At the DFT-PBE level, Mo6InAs [Pm-3] shows a heat of formation of 0.1 eV/atom.
At the DFT-PBE level, a nanosheet of molybdenum trioxide (+2.4% in-plane biaxial strain) shows an EA of 6.6 eV.